Computed values

Within r2SCAN, GePt7 [Fm-3m] is found to have a compression modulus of 251 GPa.
Within HSE06, Al3CoCu2LiScTa [Pm] (+1.6% biaxial strain in the (001) plane) is found to have a V/N of 15.4 Å^3/atom.
Within PET-MAD-S 1.6 (machine-learned potential), Ag2F6Pt [P-3m1] is found to have a V/N of 12.8 Å^3/atom.
AgF6Na2Tl [R3] (at 2.5 GPa) was studied in LDA, where its theoretical VBM–CBM gap equals 0.93 eV.
Within HISS, Au2PdY4Zn [R-3m] (+2% uniaxial strain along [11-20]) is found to have a theoretical VBM–CBM gap of 0.00 eV.
CdLi2Si [F-43m] was studied in CAM-B3LYP, where its theoretical smallest direct gap equals 3.722 eV.
Within PBEsol, Ga7Ti [Fm-3m] (+1% biaxial strain in the (001) plane) is found to have a V/N of 16.7 Å^3/atom.
Within r2SCAN, Mg2BeCd2HgSe6 [Pm] is found to have a V/N of 25.9 Å^3/atom.
O8Ti3V [Immm] (+1.5% biaxial strain in the (100) plane, other dimensions held) was studied in r2SCAN, where its net spin moment equals 0.08 μB/atom.
Within GW (G0W0@r2SCAN), SbAlCl6 [C2/m] (+0.5% biaxial strain in the (010) plane) is found to have a theoretical VBM–CBM gap of 6.10 eV.
Zr2WTi2C5 [R3m] was studied in AM05, where its mean density of states in a window of roughly ±0.2 eV centred on EF equals 0.264 states/eV per atom.
C7H3F2N [P2_1/m] (at 2 GPa) was studied in PET-OMAD-S+D3(BJ) (machine-learned potential), where its lowest Γ-point phonon frequency excluding acoustic modes (imaginary reported as negative) equals 40.91 1/cm.
Within PET-MAD-S 1.6 (machine-learned potential), BeS3TeZn3 [Imm2] (Cm order with 42% unlike pairs) is found to have a V/N of 20.3 Å^3/atom.
Within r2SCAN+rVV10, Mo3S5Te [P3m1] is found to have a mean density of states in a window of roughly ±0.2 eV centred on EF of 0.346 states/eV per atom.
Within PBEsol, BiLi2O6Ta [R3] (+1.5% shear strain between [0001] and [11-20]) is found to have an optical absorption threshold at 10 per micron of 2.213 eV, a reflectance R at λ = 589 nm of 28.24 %, a refractive index n (λ = 589 nm) of 3.242, an extinction coefficient k at 589 nm of 0.274, a refractive index n (λ = 193 nm) of 1.683 and an extinction coefficient k at 193 nm of 1.211.
VAu2 [Cmcm] (-1.5% uniaxial strain along [100]) was studied in PBEsol, where its mean density of states in a window of roughly ±0.4 eV centred on EF equals 0.929 states/eV per atom, its maximum local spin moment equals 1.839 μB, its strain energy per atom equals 2.168 meV/atom and its uniaxial stress σ (positive in tension) equals -3.111 GPa.
Within HSE12s, GaIn2Sb3 [C2/c] (remark: doubtful: it includes the strain energy of another functional's geometry) is found to have an energy relative to the Immm ordering of -1.576 meV/atom.
In3Ru [P4_2/mnm] was studied in HSE06, where its V/N equals 22.3 Å^3/atom.
Within rev-vdW-DF2, Br4NbOTl [C2] (+0.8% biaxial strain in the (010) plane) is found to have a V/N of 27.6 Å^3/atom.
Within PBEsol, Bi5S4Si [I4/m] is found to have a lowest Γ-point phonon frequency excluding acoustic modes (imaginary reported as negative) of -36.96 1/cm.
Within r2SCAN, Hf3TiCr2Si4 [Amm2] (+1% uniaxial strain along [100]) is found to have a V/N of 15.5 Å^3/atom.
Within r2SCAN, Pd2Se3SnTe3 [P3m1] is found to have a mean density of states in a window of roughly ±0.2 eV centred on EF of 0.403 states/eV per atom.
Within rev-vdW-DF2, Cu3Ti5 [P4/mmm] is found to have a mean density of states in a window of roughly ±0.2 eV centred on EF of 0.823 states/eV per atom.
Within MACE-MPA-0 (machine-learned potential), FeVW [P4/nmm] is found to have a compression modulus of 247 GPa.